Simulation summary

Crystal, System, Functional, Reactant In-N distance to the leaving group [Å], Total Wiberg-Mayer bond order to the dissociating ligand, Relaxed force constant of the dissociating bond [N/m], Atoms-in-molecules (AIM) charge on the leaving ligand in the reactant [e], non-ZPE-corrected dissociation energy to fragments in their unrelaxed geometries [kJ mol⁻¹]
gas-phase reaction InBr3(NMe3) → InBr3 + NMe3, -, PBE0-D3(BJ), 2.292, 0.38, 103, 0.15, 168
gas-phase reaction InMe3(py) → InMe3 + pyridine, py: pyridine, PBE0-D3(BJ), 2.402, 0.33, 57, 0.08, 83